Formula, Space group, Case, Functional, Remark, Result
C on Si's site near the interface of nitrided SiO2 on the polar faces of 4H-SiC, -, "depth 0.7 Å into 4H-SiC measured from interface 1, the (0001) Si face of 4H-SiC facing nitrided SiO2", HISS, one site in one model; shallow levels aren't counted, favored charge state with the Fermi energy at the 4H-SiC VBM 1 e; stable defect charge in the n-type limit (E_F = E_CBM) of 4H-SiC -2 e
TiAlN2, I4_1/amd, iodine trapped by the nitrogen vacancy, r2SCAN+rVV10 on rescaled r2SCAN geometries, "not checked against measurements; the small cell strains the interstitial, raising its energy; the small cell strains the trapped impurity, raising its energy", base-10 logarithm of the number of vacancies per host atom needed to bind half of the iodine atoms at 100 °C -80.3; base-10 logarithm of the number of vacancies per host atom needed to bind half of the iodine atoms at 400 °C -44.3; base-10 logarithm of the number of vacancies per host atom needed to bind half of the iodine atoms at 800 °C -27.7
monoclinic Ga2O3, -, "Be at the Ga position (Be_Ga), orientational average, q = +1 defects at 1x10^20 cm^-3 on fourfold (tetrahedral) Ga sites, ignoring scattering from mobile carriers", r2SCAN + T-matrix and Boltzmann transport, this method missed its lab check on dopants that give free carriers; the defect's scattering is probably a little low, phonon thermal conductivity at 300 K with mean free paths limited to 20 nm by boundary scattering 5.05 W/(m K); phonon thermal conductivity at 300 K with mean free paths limited to 100 nm by boundary scattering 7.66 W/(m K); phonon thermal conductivity at 300 K with mean free paths limited to 1000 nm by boundary scattering 11.3 W/(m K)
bimolecular gas-phase exchange HfH2(CH3O)2 + AlH3 → HfH3(CH3O) + AlH2(CH3O), -, -, r2SCAN-D4//ωB97X-D3(BJ), not checked against measurements, heat of reaction ΔH at 298 K 68.6 kJ/mol